{"formula": "a-As2Se3", "case": "reaction As-As + HF → As-F + H-As of one molecule with one As-As bond, at one 2.51 Å bond picked as typical, with the attacked As bonded to 2 Se and 1 As, and the leaving As to 2 Se and 1 As at angles of 94° and 101° to the bond, with the molecule beside it, before it reacts", "xc": "r2SCAN+rVV10", "remark": "a learned potential made the glass", "net Bader charge of the arsenic atom under attack [e]": 0.31, "Bader charge on the leaving As atom [e]": 0.44, "Bader charge on the F atom of the molecule [e]": -0.80, "QTAIM charge of the transferred H atom [e]": 0.68}